Simulation summary

## TaAlCo4Mo2 (P-4m2)
PBEsol results
remark: doubtful: the average over energy may be far from the value at the Fermi level itself, and can even change the other way
density of states within about 0.2 eV of the Fermi level: 0.490 states/eV per atom

## In2BPAs2 (Imm2)
r2SCAN results
density of states within about 0.2 eV of the Fermi level: 0.031 states/eV per atom

## Pd<sub>4</sub>GeSi (#123)
LDA results
density of states within about 0.2 eV of the Fermi level: 0.334 states/eV per atom

## Nb<sub>2</sub>PdS<sub>6</sub> (#12), +1% [010] uniaxial strain
r2SCAN+D3(BJ) results
density of states within about 0.2 eV of the Fermi level: 0.120 states/eV per atom
energy relative to the unstrained cell: 0.978 meV/atom
uniaxial stress, positive in tension: 1.739 GPa